Computed values

amorphous SiO2 with 4.1 OH per nm², reaction O-H* + Ru(PhEt)(Et-chd) → O-Ru(PhEt)(Et-chd·H)* (Ru(PhEt)(Et-chd) = (1-ethyl-1,4-cyclohexadiene)(ethylbenzene)ruthenium) at a full inhibitor layer of butylphosphonic acid (bound by BuPO3H2 + OH* → PC4H10O3* + H2O; 3.4 per nm²), less one molecule per cell,, 1.45 nm² cell by rev-vdW-DF2//r2SCAN+rVV10 (remark: not checked against measurements; a spectator ligand has slipped on or left its metal; an unconfirmed saddle; one patch of a glass that a learned potential made; the slab has a lower form) -> apparent barrier (transition state vs. separated reactants) 0.98 eV, Ea from the adsorbed state 1.88 eV, transition-state destabilization by the inhibitor (positive if raised), inhibited minus uninhibited surface at their respective best sites 1.63 eV
amorphous Al2O3 with 7.2 OH per nm², reaction O-H* + MoCl5 → O-MoCl4* + HCl at a full inhibitor layer of methanethiol (bound by MeSH + OH* → CH3S* + H2O; 4.5 per nm²), 1.11 nm² cell by optB88-vdW//r2SCAN+rVV10 (remark: not checked against measurements; one patch of a glass that a learned potential made; the slab has a lower form) -> apparent barrier (transition state vs. separated reactants) 0.50 eV, Ea from the adsorbed state 2.14 eV, transition-state destabilization by the inhibitor (positive if raised), inhibited minus uninhibited surface at their respective best sites 1.73 eV, reaction energy with the products still adsorbed, referenced to the separated reactants -0.87 eV, ΔEr for non-interacting reactants going to non-interacting products -0.46 eV